Simulation summary

A complex of a N interstitial and S incorporated on the N sublattice in wurtzite GaN (#186) was studied in HSE06 (remark: the host may rearrange around S_N–N_i(+2)), where its total magnetic moment in charge state +2 equals 0 Bohr magnetons.
a C10H8O6Zn(1 1 1) slab (#15) (outermost layer H (out of HC2), subsurface H (out of H2C2), HC (out of ZnHCO3), H, H, HO, C, ZnO3 (out of ZnHCO3), HC2 (out of H2C2), 2 C (out of HC2) and HO2) was studied in r2SCAN+rVV10, where its outward relaxation of surface H atoms relative to the slab center equals -0.29 angstrom.
a RbYS2(0001) slab (#166) (outermost layer half a plane of Rb, subsurface S) was studied in r2SCAN+rVV10, where its outward relaxation of surface Rb atoms relative to the slab center equals -0.32 angstrom.
Within r2SCAN+rVV10 with HSE06 band edges, Ba4In2Te2Se5 (#127) is found to have a p-type doping limit above the VBM of 0.27 eV and an n-type Fermi-level limit below the conduction band edge of 0.58 eV.
Within r2SCAN, a neutral vacant Y site in YAl3O6 (#15) (Y-rich limit) is found to have an unrelaxed defect formation energy of 16.20 eV and a change in total magnetic moment of 3 Bohr magnetons.
Within r2SCAN, an ErNiSn(0 0 1) slab (#62) (outermost layer Er, subsurface NiSn) is found to have a surface formation energy of 1.56 J/m².
Within r2SCAN+rVV10, Y4TeS2 (#166) is found to have an exfoliation energy normalised by in-plane area of 140.6 meV/Å^2, an energy per atom required to isolate a layer from the bulk of 273 meV/atom, a density of states D(E_F) of the free-standing layer of 0.29 per eV per atom, a VB–CB overlap (monolayer) of 0.53 eV and a work function of the layer of 3.53 eV.
Within r2SCAN, a neutral vacant Ge site in Ti5Ge3 (#193) (Ge-rich limit) is found to have an energy of formation of 3.97 eV.
a CuAs2(1 0 -1) slab (#14) (outermost layer Cu, subsurface As) was studied in r2SCAN, where its surface LUMO depth below the bulk conduction band minimum equals 0.29 eV and its tensile surface stress τ averaged over in-plane directions equals -0.1 N/m.
Within r2SCAN, an AgAu3Zn2(1 1 0) slab (#65) (outermost layer Ag, subsurface Au) is found to have a vacuum work function of 4.26 eV.
a Na2S2O7(0 1 0) slab (#2) (outermost layer O, subsurface O and Na) was studied in r2SCAN, where its outward relaxation of surface O atoms relative to the slab center equals -0.16 angstrom.
Within r2SCAN with HSE06 band edges, a Se interstitial in Mg5Se4S (#71) is found to have a number of singly occupied orbitals in the +2 charge state of 0.00, a number of singly occupied orbitals in the +1 charge state of 1 and a number of singly occupied orbitals in the 0 charge state of 0.00.